DFT results

FeNbO4 (F222), Co substituting for Fe, 1 in 6 | DFT (PBEsol) | theoretical largest energy gap near the Fermi level: 0.256 eV | theoretical HOMO-LUMO energy gap ΔE_HL: 0.000 eV [measured: undoped FeNbO4 (phase not stated): band gap = 2.05 eV (indirect, photoelectrolysis quantum efficiency)]
CsY2CAs (P4mm), point defect P_C, 1/6 substitution | DFT (PBEsol) | a-axis lattice constant: 4.800 Å | c-axis length: 7.516 Å | average distance from the dopant site to its 4 nearest neighbors: 2.738 Å | volume change per atom: 3.046 %
(11-20)-oriented LaAgO2 surface (R-3m), film thickness 3.8 Å | SevenNet-l3i5 (machine-learned potential) | specific surface energy: 0.52 J m⁻²
(11-20)-oriented InAlPSb surface (R3m), film thickness 10.5 Å | RPBE | VBM depth below vacuum: 4.44 eV
ordered Ge0.375Sn0.25Si0.375 (Cm) | DFT (PBE) | bulk elastic modulus: 58 GPa
fcc elemental iron | DFT (PBEsol) (remark: not the ground state) | net magnetic moment μ: 0.98 Bohr magnetons per atom [measured: Fe (fcc, Fm-3m): saturation moment per atom = 2.5 μB (film, metastable fcc, epitaxial, high-spin, lattice constant 3.65 A)]
TiSnS2Se2 (P2/m), sheet, 1 layer | PBE+D3(BJ) | mean NN distance: 2.508 Å | thickness between the outermost atoms: 3.216 Å | a-axis lattice constant: 3.516 Å | b lattice parameter: 6.407 Å
titanium orthosilicate (Cmmm), point defect N_O (next to 1 Si and 2 Ti), 1/16 substitution | DFT (PBEsol) | a-axis lattice constant: 6.247 Å | b lattice parameter: 6.303 Å | c-axis length: 2.795 Å | average distance from the dopant site to its 3 nearest neighbors: 1.896 Å | volume change per atom: 0.618 %
CoCu2, (001) thin film, thickness ≈ 11 Å, Ag substituted for the outermost Cu | BLYP | electronic DOS in a window of about ±0.2 eV centered on the Fermi energy: 0.842 states/eV per atom | spin polarisation in the vicinity of the Fermi level: -62.69 % | largest on-site spin moment: 1.603 μB
wurtzite germanium carbide, neutral point defect V_C, supercell size: 48 atoms | DFT (PBE) | net spin magnetisation per cell: 2 μB | largest on-site spin moment: 0.110 μB
LiScBi2O7 (C2), N substituting for O (site 3 of 4), 4.76% N | DFT (PBEsol) | net spin magnetisation per cell: 1 μB | largest on-site spin moment: 1.072 μB
H4CdZnO4 (P2/m), nanosheet, 1L | r2SCAN+D3(BJ) | formation energy per atom: -1.15 eV atom⁻¹
Al5BP6 (P31m) | DFT (PBE) | mass per unit volume: 2.400 g/cm3 | mean NN distance: 2.217 Å | a-axis lattice constant: 6.536 Å | c-axis length: 6.202 Å | B–neighbour distance averaged over the 4 closest atoms: 2.029 Å | Al–neighbour distance averaged over the 4 closest atoms: 2.382 Å
(10-10)-oriented WZ aluminium arsenide surface, film thickness 7.0 Å | PET-OMat-S (machine-learned potential) | specific surface energy: 0.62 J m⁻²
(010)-oriented Mg2HgZnO4 surface (Amm2), film thickness 8.0 Å | DFT (r2SCAN) | mean NN distance: 1.920 Å | slab thickness between the outermost nuclei: 7.232 Å | minimum distance between any two atoms: 1.840 Å
4H-SnS2 (P63mc), sheet, 2 layers | r2SCAN+D3(BJ) | VBM depth below vacuum: 7.06 eV [measured: SnS2 (P-3m1): ionisation energy = 6.54 eV]